Simulation summary

A Ga atom (neighbours O at 1.83, 1.84 and 1.87 Å; nearest metal Ga at 2.71 Å; 1.72 Å from the defect) with the most spin in its sphere at an O vacancy (charge +1; the missing O was bonded to 2 Ga and 1 Zn; nearest metals Ga at 1.7 Å, Ga at 1.7 Å, Zn at 2.1 Å, Zn at 3.6 Å and Zn at 3.8 Å) in amorphous Ga-Zn oxide (Ga:Zn = 2:1) was studied in r2SCAN (remark: a learned potential made the glass; this form is never the stable one in HSE06), where its net s spin on the atom (in its PAW sphere) equals 0.063 electrons, its net p spin on the atom (in its PAW sphere) equals 0.088 electrons and its net d spin on the atom (in its PAW sphere) equals 0.007 electrons.
Within PBEsol ΔSCF on r2SCAN+rVV10 geometries, an O atom (bonded to C and Si, and to Zr of the surface; one of 3 alike) of intact adsorbed Si(OEt)4 on bare monoclinic ZrO2(-111) (coverage 0.75 per nm²) (remark: its lab check passed, but had no case like this) is found to have a core-level O 1s binding energy (from the vacuum level of the adsorbate-free surface, calibrated to one measured line) of 537.65 eV and a core-level O 1s binding-energy shift (relative to the substrate's own line) of 2.31 eV.
Within HSE06-D3(BJ)//r2SCAN+rVV10, the reaction C(CH3)3* → H* + CH2C(CH3)2(g) (β-hydride elimination; the group's β H atom goes to the As atom that bore the alkyl) at the two atoms of one dimer (As-C(CH3)3 and bare As) on otherwise bare β2(2×4)-reconstructed GaAs(001) surface (outermost-layer dimer, 2.55 nm² slab cell) (remark: not checked against measurements; a higher saddle may lie on the way; a lower path may exist; other bonds change too; the saddle covers only part of the step; the surface rearranged as it relaxed) is found to have an activation barrier of 1.93 eV and a reverse barrier (from the adsorbed products) of 0.69 eV.
Within r2SCAN, a pair made of substitutional scandium on the gallium site and substitutional calcium on the gallium site in wurtzite gallium mononitride (charge -1, atom: Ca with 4 N at 2.22 to 2.24 Å, part of the defect) is found to have a Bader charge of Ca (ground state) of 1.42 e.
Hf on Al's site next to Mg on Al's site in alpha-Al2O3 (R-3c) (charge 0, atom: O with 2 Al at 1.81 to 1.91 Å, 1 Hf at 1.95 Å and 1 Mg at 2.14 Å, 2.0 Å from the defect) was studied in HSE06 ΔSCF on r2SCAN geometries (remark: such values missed their lab check), where its core-level O 1s binding-energy shift (relative to the perfect crystal) equals -0.02 eV.
Within r2SCAN+rVV10, the reaction S-S + HCl → S-Cl + H-S of one molecule with one S-S bond in amorphous GeS2 (at one 2.06 Å bond picked as typical, with the attacked S bonded to 1 S and 1 Ge, and the leaving S to 1 S and 1 Ge at an angle of 95° to the bond) (remark: barely checked against measurements; a learned potential made the glass; other bonds change too; probably about 0.2 eV too low, to judge by coupled cluster on molecules; the highest of 2 saddles) is found to have a transition-state energy (relative to the free gas and the empty glass) of 1.35 eV and an activation barrier (from the molecule's lowest state beside the bond) of 1.48 eV.
the initial complex of MoH2Cl2 with AlH3 on the gas-phase ligand-exchange pathway to MoH3Cl + AlH2Cl (total spin 1) was studied in ωB97X-D3(BJ), where its Mo-Cl distance (bond that the reaction breaks) equals 2.25 Å, its Mo-Cl Mayer bond order (bond that the reaction breaks) equals 1.11, its Al-H distance (bond that the reaction breaks) equals 1.71 Å, its Al-H Mayer bond order (bond that the reaction breaks) equals 0.45, its Mo-H distance (bond that the reaction forms) equals 1.80 Å and its Mo-H Mayer bond order (bond that the reaction forms) equals 0.48.
GaAlAs2 (P-4m2) with C on 12.5% of the Ga sites (1.4×10²¹ cm⁻³) (ordered alloy, periodic array of neutral dopants, at the undoped r2SCAN lattice, no spin-orbit coupling) was studied in HSE06 on r2SCAN geometries (remark: not checked against measurements; its carriers are neither clearly free nor bound), where its calculated mean energy of the minority-spin impurity band in the gap (above the valence band edge) equals 1.61 eV, its calculated bottom of the minority-spin impurity band in the gap (above the valence band edge) equals 0.89 eV, its calculated top of the minority-spin impurity band in the gap (above the valence band edge) equals 1.73 eV, its filling of the minority-spin impurity band in the gap equals 25 %, its share on C of the minority-spin impurity band in the gap equals 20 % and its share on C's neighbors of the minority-spin impurity band in the gap equals 34 %.